harmonic transition-state theory on r2SCAN+rVV10//rev-vdW-DF2 predicts that the reaction cyclo[C(CH2CH3)(SiCl)CHCHCHCH]* → (EtCp)* + SiCl* on Ni-terminated δ-Ni2Si(100) (axes b < a < c) (remark: the same calculation in rev-vdW-DF2 missed its lab check on barriers; a lower path, on which other bonds change too, may exist) has a log10 of the forward rate constant in s⁻¹ at 200 °C of 4.2, a log10 of the forward rate constant in s⁻¹ at 300 °C of 5.7, a log10 of the forward rate constant in s⁻¹ at 400 °C of 6.8 and a log₁₀(k_−1/s⁻¹), reverse step, per site with θ = 1 for each reacting adsorbate, T = 300 °C of 2.7.
harmonic transition-state theory on RPBE//rev-vdW-DF2 gives the reaction cyclo[C(C)CCHCHCHCH]* → cyclo[C(C)CCCHCHCH]* + H* on Ru(10-15) a log10 of the forward rate constant in s⁻¹ at 200 °C of 1.7, a log10 of the forward rate constant in s⁻¹ at 300 °C of 3.7, a log10 of the forward rate constant in s⁻¹ at 400 °C of 5.2 and a log₁₀(k_−1/s⁻¹), reverse step, per site with θ = 1 for each reacting adsorbate, T = 300 °C of 5.7.
harmonic transition-state theory on rev-vdW-DF2 gives the surface reaction H2(ads) + F(ads) → HF(ads) + H(ads) on Mo(110) bearing 10.7 preadsorbed F per nm² (surface cell area 1.12 nm²) (remark: this method missed its lab check on clean surfaces' barriers; an adsorbed state may be short-lived; the layer rearranges into a higher form than its reference, and a lower one may exist; the layer has a lower arrangement that the search missed) a log10 of the forward rate constant in s⁻¹ at 200 °C, per site at unit coverages of 2.4, a log10 of the forward rate constant in s⁻¹ at 300 °C, per site at unit coverages of 4.3 and a log10 of the forward rate constant in s⁻¹ at 400 °C, per site at unit coverages of 5.5.
harmonic transition-state theory on rev-vdW-DF2 predicts that the elementary step Rh(CH2CHCHCH2)* + O* → Rh(CH2CHCHCH)* + OH* on Rh(111) (remark: this method missed its lab check on barriers) has a log10 of the forward rate constant in s⁻¹ at 200 °C, per site at unit coverages of -1.5, a log10 of the forward rate constant in s⁻¹ at 300 °C, per site at unit coverages of 1.0, a log10 of the forward rate constant in s⁻¹ at 400 °C, per site at unit coverages of 2.8 and a log₁₀(k_−1/s⁻¹), reverse step, per site with θ = 1 for each reacting adsorbate, T = 300 °C of 1.6.
harmonic transition-state theory on r2SCAN+rVV10//rev-vdW-DF2 gives the surface reaction CH2CHOH_ads → CH2COH_ads + H_ads on single-crystal Ir(111) (remark: the same calculation in rev-vdW-DF2 missed its lab check on barriers) a log10 of the forward rate constant in s⁻¹ at 200 °C of 8.9, a log10 of the forward rate constant in s⁻¹ at 300 °C of 9.6, a log10 of the forward rate constant in s⁻¹ at 400 °C of 10.1, a log₁₀(k_−1/s⁻¹), reverse step, per site with θ = 1 for each reacting adsorbate, T = 300 °C of 4.3 and a reactive sticking coefficient at 300 °C (log10) of 0.0.
harmonic transition-state theory on RPBE//rev-vdW-DF2 gives the reaction TiCpCl3* + H* → TiCpCl2* + HCl* on Si-terminated C54-TiSi2(111) (remark: only an estimate, as no saddle converged) a log10 of the forward rate constant in s⁻¹ at 200 °C, per site at unit coverages of -4.5, a log10 of the forward rate constant in s⁻¹ at 300 °C, per site at unit coverages of -1.6, a log10 of the forward rate constant in s⁻¹ at 400 °C, per site at unit coverages of 0.5 and a log₁₀(k_−1/s⁻¹), reverse step, per site with θ = 1 for each reacting adsorbate, T = 300 °C of 6.3.
harmonic transition-state theory on rev-vdW-DF2 predicts that the reaction SiH2N(C(CH3)(NCH3))(CH3)* → SiHN(C(CH3)(NCH3))(CH3)* + H* on Ni/Si-terminated NiSi(111) (remark: this method missed its lab check on barriers; the barrier may be too low, as DFT didn't follow the whole path) has a log10 of the forward rate constant in s⁻¹ at 200 °C of 6.3, a log10 of the forward rate constant in s⁻¹ at 300 °C of 7.7 and a log10 of the forward rate constant in s⁻¹ at 400 °C of 8.7.